Ca1 Fe3 Ge2 (P6₃/mmc); r2SCAN; interband part of Im ε(ω) at a photon energy of 0.5 eV 62; interband part of Im ε(ω) at a photon energy of 0.75 eV 29; interband part of Im ε(ω) at a photon energy of 1 eV 23; interband part of Im ε(ω) at a photon energy of 1.25 eV 18; interband part of Im ε(ω) at a photon energy of 1.5 eV 17; interband part of Im ε(ω) at a photon energy of 2 eV 15
Al3 Sc1 Si2 Y1 (Cm); r2SCAN; interband part of Im ε(ω) at a photon energy of 0.5 eV 37; interband part of Im ε(ω) at a photon energy of 0.75 eV 34; interband part of Im ε(ω) at a photon energy of 1 eV 33; interband part of Im ε(ω) at a photon energy of 1.25 eV 31; interband part of Im ε(ω) at a photon energy of 1.5 eV 29; interband part of Im ε(ω) at a photon energy of 2 eV 28
Al2 Ga9 Mg3 (Immm); r2SCAN; interband part of Im ε(ω) at a photon energy of 3 eV 14; interband part of Im ε(ω) at a photon energy of 5 eV 2.5
Ni2 Sn3 Sr3 (C2/m); r2SCAN; interband part of Im ε(ω) at a photon energy of 0.5 eV 67; interband part of Im ε(ω) at a photon energy of 0.75 eV 40; interband part of Im ε(ω) at a photon energy of 1 eV 28; interband part of Im ε(ω) at a photon energy of 1.25 eV 24; interband part of Im ε(ω) at a photon energy of 1.5 eV 16; interband part of Im ε(ω) at a photon energy of 2 eV 11
Ac1 As1 H1 Ru1 (P4/nmm); r2SCAN; interband part of Im ε(ω) at a photon energy of 3 eV 9.2; interband part of Im ε(ω) at a photon energy of 5 eV 7.0
Al3 Au4 Ca2 Sn1 (P4̄m2); r2SCAN; interband part of Im ε(ω) at a photon energy of 0.5 eV 75; interband part of Im ε(ω) at a photon energy of 0.75 eV 58; interband part of Im ε(ω) at a photon energy of 1 eV 39; interband part of Im ε(ω) at a photon energy of 1.25 eV 25; interband part of Im ε(ω) at a photon energy of 1.5 eV 19; interband part of Im ε(ω) at a photon energy of 2 eV 22
Au1 C1 Nb3 (Cmcm); r2SCAN; interband part of Im ε(ω) at a photon energy of 0.5 eV 70; interband part of Im ε(ω) at a photon energy of 0.75 eV 51; interband part of Im ε(ω) at a photon energy of 1 eV 39; interband part of Im ε(ω) at a photon energy of 1.25 eV 38; interband part of Im ε(ω) at a photon energy of 1.5 eV 30; interband part of Im ε(ω) at a photon energy of 2 eV 26
Ca1 Eu1 Te2 (R3̄m); r2SCAN+rVV10; interband part of Im ε(ω) at a photon energy of 0.5 eV 3.6; interband part of Im ε(ω) at a photon energy of 0.75 eV 2.5; interband part of Im ε(ω) at a photon energy of 1 eV 2.0; interband part of Im ε(ω) at a photon energy of 1.25 eV 1.7; interband part of Im ε(ω) at a photon energy of 1.5 eV 1.6; interband part of Im ε(ω) at a photon energy of 2 eV 0.79
Au8 Ca1 In2 (C2/m); r2SCAN; interband part of Im ε(ω) at a photon energy of 0.5 eV 107; interband part of Im ε(ω) at a photon energy of 0.75 eV 85; interband part of Im ε(ω) at a photon energy of 1 eV 55; interband part of Im ε(ω) at a photon energy of 1.25 eV 39; interband part of Im ε(ω) at a photon energy of 1.5 eV 33; interband part of Im ε(ω) at a photon energy of 2 eV 16
Pt5ZnAl2 (Cmmm); r2SCAN; interband part of Im ε(ω) at a photon energy of 0.5 eV 18; interband part of Im ε(ω) at a photon energy of 0.75 eV 22; interband part of Im ε(ω) at a photon energy of 1 eV 38; interband part of Im ε(ω) at a photon energy of 1.25 eV 41; interband part of Im ε(ω) at a photon energy of 1.5 eV 38; interband part of Im ε(ω) at a photon energy of 2 eV 25
Rh1 Zr2 (Pnma); r2SCAN; interband part of Im ε(ω) at a photon energy of 3 eV 16; interband part of Im ε(ω) at a photon energy of 5 eV 11
Al4 In1 La2 Pd3 (P4̄m2); r2SCAN; interband part of Im ε(ω) at a photon energy of 0.5 eV 85; interband part of Im ε(ω) at a photon energy of 0.75 eV 43; interband part of Im ε(ω) at a photon energy of 1 eV 25; interband part of Im ε(ω) at a photon energy of 1.25 eV 25; interband part of Im ε(ω) at a photon energy of 1.5 eV 20; interband part of Im ε(ω) at a photon energy of 2 eV 15
Sc1 Zr3 (Pmmn); r2SCAN; interband part of Im ε(ω) at a photon energy of 3 eV 15; interband part of Im ε(ω) at a photon energy of 5 eV 7.3
As1 Ge1 (R3m); r2SCAN+rVV10; interband part of Im ε(ω) at a photon energy of 0.5 eV 0.01; interband part of Im ε(ω) at a photon energy of 0.75 eV 0.14; interband part of Im ε(ω) at a photon energy of 1 eV 0.29; interband part of Im ε(ω) at a photon energy of 1.25 eV 0.39; interband part of Im ε(ω) at a photon energy of 1.5 eV 0.51; interband part of Im ε(ω) at a photon energy of 2 eV 1.8
Nb4 Ni1 Si1 (P4/mcc); r2SCAN; interband part of Im ε(ω) at a photon energy of 3 eV 18; interband part of Im ε(ω) at a photon energy of 5 eV 10
Rh4 Ta1 Ti5 (P4/mmm); r2SCAN; interband part of Im ε(ω) at a photon energy of 0.5 eV 82; interband part of Im ε(ω) at a photon energy of 0.75 eV 54; interband part of Im ε(ω) at a photon energy of 1 eV 39; interband part of Im ε(ω) at a photon energy of 1.25 eV 31; interband part of Im ε(ω) at a photon energy of 1.5 eV 21; interband part of Im ε(ω) at a photon energy of 2 eV 16
Mo1 N4 Ti4 (I4/m); r2SCAN; interband part of Im ε(ω) at a photon energy of 3 eV 13; interband part of Im ε(ω) at a photon energy of 5 eV 6.4
Sc4NiPt2Ag (R-3m); r2SCAN; interband part of Im ε(ω) at a photon energy of 0.5 eV 88; interband part of Im ε(ω) at a photon energy of 0.75 eV 38; interband part of Im ε(ω) at a photon energy of 1 eV 15; interband part of Im ε(ω) at a photon energy of 1.25 eV 8.7; interband part of Im ε(ω) at a photon energy of 1.5 eV 7.0; interband part of Im ε(ω) at a photon energy of 2 eV 6.6
NiZr2Te4 (Cm); r2SCAN+rVV10; interband part of Im ε(ω) at a photon energy of 3 eV 13; interband part of Im ε(ω) at a photon energy of 5 eV 8.6
Nb12 Pt3 Ta1 (Pmmm); r2SCAN; interband part of Im ε(ω) at a photon energy of 3 eV 17; interband part of Im ε(ω) at a photon energy of 5 eV 13
BaCaZn2In2 (P-3m1); r2SCAN; interband part of Im ε(ω) at a photon energy of 0.5 eV 6.9; interband part of Im ε(ω) at a photon energy of 0.75 eV 18; interband part of Im ε(ω) at a photon energy of 1 eV 32; interband part of Im ε(ω) at a photon energy of 1.25 eV 27; interband part of Im ε(ω) at a photon energy of 1.5 eV 24; interband part of Im ε(ω) at a photon energy of 2 eV 20
Hf1 Zn4 Zr5 (P4/mmm); r2SCAN; interband part of Im ε(ω) at a photon energy of 3 eV 16; interband part of Im ε(ω) at a photon energy of 5 eV 8.5
Al6 Ca1 Pd4 (P6̄m2); r2SCAN; interband part of Im ε(ω) at a photon energy of 3 eV 7.7; interband part of Im ε(ω) at a photon energy of 5 eV 6.1
La6ZnGe (I4/mmm); r2SCAN; interband part of Im ε(ω) at a photon energy of 0.5 eV 107; interband part of Im ε(ω) at a photon energy of 0.75 eV 73; interband part of Im ε(ω) at a photon energy of 1 eV 62; interband part of Im ε(ω) at a photon energy of 1.25 eV 43; interband part of Im ε(ω) at a photon energy of 1.5 eV 32; interband part of Im ε(ω) at a photon energy of 2 eV 24